{"formula": "bare (-111) surface of monoclinic ZrO2", "case": "surface Zr atom (bonded to 6 O, and to N of the adsorbate; 1.3 Å below the adsorbate-free surface's top heavy atom) beside intact adsorbed NMe3, at a coverage of 0.75/nm²", "xc": "r2SCAN+rVV10", "shortest bond length Zr-O [Å]": 2.07, "longest bond length Zr-O [Å]": 2.24, "bond length Zr-N (to the adsorbate) [Å]": 2.53}